Computed values

Crystal	Case	Theory	Mean Born effective charge of Nb [e]	Mean Born effective charge of Hf [e]	Mean Born effective charge of Sr [e]	Mean Born effective charge of O [e]
monoclinic (P21/c) HfO2 with Sr on 3.12% of the cation sites and Nb on 6.25% of the cation sites	stress-free, one quasi-random Hf29Nb2SrO64 cell	r2SCAN+rVV10	6.16	5.17	2.61	-2.58